Q: What does transition-state theory on r2SCAN+rVV10 give for the etch step (*Si)2(*SiH)Si(NH2) + HF(g) + H2O(g) → (*Si)2SiF(NH2) + *SiH2 + H2O(g) (HF breaking the Si-Si dimer bond, with H2O as the proton's relay) on Si(100)-(2×1), with one NH2 and one H on each dimer, and every NH2 on the same side of the row (1.18 nm² cell) (remark: this method missed its lab check on barriers)?
A: The log10 of the rate constant of crossing the barrier in s⁻¹ (from the adsorbed state, 25 °C) is -18.6, the log10 of the rate constant of crossing the barrier in s⁻¹ (from the adsorbed state, 250 °C) is -5.4 and the log10 of the rate constant of crossing the barrier in s⁻¹ (from the adsorbed state, 600 °C) is 1.7.

Q: What does transition-state theory on RPBE//r2SCAN+rVV10 give for the reaction Al-O-H* + Hf(NMe2)4 → Al-O-Hf(NMe2)3* + HNMe2 (next cycle's ligand exchange; following O-H* + AlMe3 → O-AlMe2* + CH4 and then O-AlMe2* + H2O → O-AlMe(OH)* + CH4 and then O-AlMe(OH)* + H2O → O-Al(OH)2* + CH4; the grafted Al is bonded to one O and one OH of the surface) on silanol-terminated SiO2(101) in the α-cristobalite structure, α_OH = 4.9 OH/nm² (single silanols only) (periodic surface cell, 1.63 nm²) (remark: r2SCAN+rVV10 missed its lab check on barriers; a barrierless path may exist; a higher saddle may lie on the way; a lower path may exist; other bonds change too; the products lie above the transition state)?
A: The log10 of the rate constant of crossing the barrier in s⁻¹ (from the adsorbed state, 100 °C) is 7.4, the log10 of the rate constant of crossing the barrier in s⁻¹ (from the adsorbed state, 200 °C) is 8.6, the log10 of the rate constant of crossing the barrier in s⁻¹ (from the adsorbed state, 300 °C) is 9.4 and the log10 of the rate constant of crossing the barrier in s⁻¹ (from the adsorbed state, 400 °C) is 9.9.

Q: What does transition-state theory on r2SCAN+rVV10 give for the reaction SiH2CH3* → SiH2* + CH3* (decomposition of an adsorbed fragment; the group's CH3 moves to a surface Ge atom that is two bonds from its site, and its Si atom bonds to a surface Ge atom that is two bonds from its site) at the two atoms of one dimer (Ge-SiH2CH3 and Ge-H) on otherwise adsorbate-free Si(001)-(2×1) capped by one monolayer of Ge (periodic surface cell, 2.36 nm²) (remark: this method missed its lab check on barriers; a state with two lone dangling bonds may have a lower, spin-polarized form; a structure isn't fully relaxed)?
A: The log10 of the rate constant of crossing the barrier in s⁻¹ (400 °C) is -0.3, the log10 of the rate constant of crossing the barrier in s⁻¹ (600 °C) is 2.5, the log10 of the rate constant of crossing the barrier in s⁻¹ (800 °C) is 4.2 and the log10 of the rate constant of crossing the barrier in s⁻¹ (1000 °C) is 5.4.